When Te substituting for Se in a sheet of In3AlGa2S3Se3 (1 in 9) is calculated with HSE06@PBE, the electron affinity (EA) is 3.85 eV.